Q: What does LAK on r²SCAN geometries give for an H atom (neighbours Zn at 1.71 Å (which has 4 O), In at 1.81 Å (4 O); nearest O at 2.57 and 2.68 Å) at interstitial H (charge -1; as H on metal; nearest metals Zn at 1.7 Å, In at 1.8 Å, Zn at 2.9 Å, In at 3.2 Å and Ga at 3.3 Å) in low-density a-InGaZnO4 (ρ = 4.75 g/cm³) (remark: such values missed their lab check, which had only other elements; a learned potential made the glass; usually not the lowest form at this charge)?
A: The ²H quadrupole coupling constant C_Q is 0.063 MHz and the electric field gradient asymmetry parameter is 0.35.